Calculated properties

rev-vdW-DF2 gives the reaction Al(dmap)Cl* → AlCl* + dmap* on Al/Cu-terminated η2-CuAl(001) (axes b < c < a) (dmap: 1-dimethylamino-2-propoxide) (remark: DFT didn't follow the whole path) a length of the breaking Al-O bond in the transition state of 2.98 Å, a magnitude of the imaginary vibrational wavenumber at the saddle point, slab kept rigid of 61 cm⁻¹, a transition-state net Bader charge of the adsorbate of -0.86 e and a ZPE difference between transition state and initial state of -0.04 eV.